First-principles data

DFT (PBEsol) predicts that AuCdSb (F-43m) has a logarithmic average phonon frequency ω_log of 6.3 meV, a defect-free London length λ_L of 46 nm, a ξ_0 (clean limit) of 5924 nm and a λ × mean-squared phonon energy of 35 meV².
DFT (PBEsol) predicts that Lu2NiPd (P4/mmm) has a logarithmic average phonon frequency ω_log of 10.5 meV and a λ × mean-squared phonon energy of 38 meV².
DFT (PBEsol) predicts that SrPtSb (P-6m2) has a logarithmic average phonon frequency ω_log of 7.8 meV, a defect-free London length λ_L of 52 nm, a ξ_0 (clean limit) of 643 nm, a Fermi-surface variation of the superconducting energy gap Δ of 69 % and a λ × mean-squared phonon energy of 54 meV².
DFT (PBEsol) predicts that CaAlSi (I4₁md) has a logarithmic average phonon frequency ω_log of 7.8 meV, a defect-free London length λ_L of 73 nm, a ξ_0 (clean limit) of 49 nm, a Fermi-surface variation of the superconducting energy gap Δ of 35 % and a λ × mean-squared phonon energy of 254 meV².
DFT (PBEsol) predicts that ThSc₃PbBi₃ (R3m) has a logarithmic average phonon frequency ω_log of 11.0 meV and a λ × mean-squared phonon energy of 37 meV².
DFT (PBEsol) predicts that Li₂Ge (P-3m1) has a logarithmic average phonon frequency ω_log of 16.0 meV, a defect-free London length λ_L of 37 nm, a ξ_0 (clean limit) of 888 nm, a Fermi-surface variation of the superconducting energy gap Δ of 75 % and a λ × mean-squared phonon energy of 230 meV².
DFT (PBEsol) gives Ti2MoAl (Fm-3m) a logarithmic average phonon frequency ω_log of 20.3 meV, a defect-free London length λ_L of 66 nm, a ξ_0 (clean limit) of 545 nm and a λ × mean-squared phonon energy of 247 meV².
DFT (PBEsol) gives Ti₂PH₂ (P-3m1) a logarithmic average phonon frequency ω_log of 31.3 meV and a λ × mean-squared phonon energy of 722 meV².
DFT (PBEsol) predicts that Ir₄GaGe₃ (Pm) has a logarithmic average phonon frequency ω_log of 10.3 meV, a defect-free London length λ_L of 49 nm, a ξ_0 (clean limit) of 325 nm, a Fermi-surface variation of the superconducting energy gap Δ of 61 % and a λ × mean-squared phonon energy of 117 meV².
DFT (PBEsol) gives Zr₂RuCu (Fm-3m) a logarithmic average phonon frequency ω_log of 12.8 meV, a defect-free London length λ_L of 56 nm, a ξ_0 (clean limit) of 85 nm, a Fermi-surface variation of the superconducting energy gap Δ of 42 % and a λ × mean-squared phonon energy of 168 meV².
DFT (PBEsol) gives CuSb₃ (R-3m) a logarithmic average phonon frequency ω_log of 9.2 meV, a defect-free London length λ_L of 31 nm, a ξ_0 (clean limit) of 227 nm, a Fermi-surface variation of the superconducting energy gap Δ of 40 % and a λ × mean-squared phonon energy of 91 meV².
DFT (PBEsol) gives SrZnSi₂ (Cmcm) a logarithmic average phonon frequency ω_log of 15.6 meV, a defect-free London length λ_L of 59 nm, a ξ_0 (clean limit) of 714 nm, a Fermi-surface variation of the superconducting energy gap Δ of 99 % and a λ × mean-squared phonon energy of 240 meV².